When Mnᵢ in monoclinic As₂Se₃ is calculated with r2SCAN+rVV10 with HSE06 band edges (remark: a lower state may be missing; a charge may not be stable; a further charge may be stable), the q_min (lowest stable charge state) is -2 e. When Pt_Ta in orthorhombic Ta₃N₅ (on the 8f site with 6 N neighbours at a mean 2.09 Å) is calculated with r2SCAN with HSE06 band edges (remark: a further charge may be stable; a charge may not be stable), the q_min (lowest stable charge state) is -3 e. We ran r2SCAN with HSE06 band edges on Nb on Al's site in InAl3P4 (P-43m) (an ordered alloy) (remark: a charge may not be stable) and found that its q_min (lowest stable charge state) is -1 e. When Bᵢ in InAl₃As₄ (P4̄3m, no. 215) (an ordered alloy) is calculated with DD-RSH-CAM (remark: a lower state may be missing; a further charge may be stable; this method missed its lab check), the q_min (lowest stable charge state) is -1 e.